DFT results

clean W(110) surface, MoCl5 adsorbed on a full inhibitor layer of butyltrihydroxysilane (bound by Si(nBu)(OH)3 → SiC4H11O3* + ½ H2; 5.4 per nm²), less one molecule per cell,, 1.48 nm² cell, gas at 10 Pa / transition-state theory on optB88-vdW//r²SCAN+rVV10 (remark: not checked against measurements; each molecule is taken to wait as the bound ion; the adsorbed precursor is ionized, so this holds only at about one per cell; the reference layer relaxed to a lower form; with estimated vibrations) / log₁₀ of the equilibrium fractional surface coverage of the undissociated molecule at 400 °C, reactions excluded: 0.0
amorphous SiO2 with 4.1 OH/nm², tris(acetylacetonato)ruthenium adsorbed on a full inhibitor layer of acetic acid (bound by AcOH + OH* → C2H3O2* + H2O; 3.4 per nm²), less one molecule per cell,, 1.45 nm² cell, gas at 10 Pa / transition-state theory on HSE06-D3(BJ)//r²SCAN+rVV10 (remark: not checked against measurements; crowded by its periodic images; one patch of a glass that a learned potential made; the slab has a lower form; with estimated vibrations) / log₁₀ of the equilibrium fractional surface coverage of the undissociated molecule at 250 °C, reactions excluded: -4.9
a-Si3N4 with 4.3 NH2/nm² and 4.3 NH/nm², (benzene)(1,3-cyclohexadiene)ruthenium adsorbed on a full inhibitor layer of acetic acid (bound by AcOH + NH2* → C2H3O2* + NH3; 4.3 per nm²), less one molecule per cell,, 1.16 nm² cell, gas at 10 Pa / transition-state theory on optB88-vdW//r²SCAN+rVV10 (remark: not checked against measurements; one patch of a glass that a learned potential made; the slab has a lower form; with estimated vibrations) / log₁₀ of the equilibrium fractional surface coverage of the undissociated molecule at 250 °C, reactions excluded: -4.8
amorphous HfO2 with 6.7 OH/nm², Hf(NO3)4 adsorbed, 1.19 nm² cell, gas at 10 Pa / transition-state theory on r²SCAN+rVV10 (remark: not checked against measurements; a lower, reacted state exists; one patch of a glass that a learned potential made) / log₁₀ of the equilibrium fractional surface coverage of the undissociated molecule at 250 °C, reactions excluded: 0.0
amorphous Al2O3 with 7.2 OH/nm², isopropoxodimethylaluminium adsorbed on a full inhibitor layer of acetic acid (bound by AcOH + OH* → C2H3O2* + H2O; 5.4 per nm²), less one molecule per cell,, 1.11 nm² cell, gas at 10 Pa / transition-state theory on ωB97M-V//r²SCAN+rVV10 (remark: not checked against measurements; one patch of a glass that a learned potential made; the reference layer relaxed to a lower form; the slab has a lower form; with estimated vibrations) / log₁₀ of the equilibrium fractional surface coverage of the undissociated molecule at 250 °C, reactions excluded: -1.0
clean Ru(0001) surface, bis(ethylcyclopentadienyl)ruthenium adsorbed on a full inhibitor layer of isopropanol (bound by iPrOH → C3H7O* + ½ H2; 3.8 per nm²), less one molecule per cell,, 1.57 nm² cell, gas at 10 Pa / transition-state theory on r²SCAN+rVV10 (remark: not checked against measurements; with estimated vibrations) / log₁₀ of the equilibrium fractional surface coverage of the undissociated molecule at 250 °C, reactions excluded: -3.2
clean Mo(110) surface, tetrakis(dimethylamido)hafnium adsorbed on a full inhibitor layer of butanethiol (bound by BuSH → C4H9S* + ½ H2; 5.9 per nm²), 1.54 nm² cell, gas at 10 Pa / transition-state theory on r²SCAN+rVV10 (remark: not checked against measurements; with estimated vibrations) / log₁₀ of the equilibrium fractional surface coverage of the undissociated molecule at 250 °C, reactions excluded: -10.1
TiN(111) covered by a complete O layer continuing the N sublattice, with H on one third of the O atoms, MoCl5 adsorbed on a full inhibitor layer of trimethoxy(propyl)silane (bound by Si(nPr)(OMe)3 + H* → SiC5H13O2* + CH4O; 1.8 per nm²), less one molecule per cell,, 1.62 nm² cell, gas at 10 Pa / transition-state theory on optB88-vdW//r²SCAN+rVV10 (remark: not checked against measurements; each molecule is taken to wait as the bound ion; the adsorbed precursor is ionized, so this holds only at about one per cell; with estimated vibrations) / log₁₀ of the equilibrium fractional surface coverage of the undissociated molecule at 400 °C, reactions excluded: 0.0